Simulation summary

Au4CuGa [Cmmm], (100) surface, 8.3 Å film by HSE06 -> work function Φ 4.7 eV
LaSc2In3(101) slab [P4/mmm], 10.3 Å thick film by MACE-MPA-0 (machine-learned potential) -> specific surface energy 1.0 J/m^2
Mg6Ga2N(111) slab [Fm-3m], 19.8 Å thick film by PBEsol -> density of states within about 0.2 eV of the Fermi energy 0.401 states/eV per atom
orthorhombic YInO3 by r2SCAN -> enthalpy of formation -2.8 eV per atom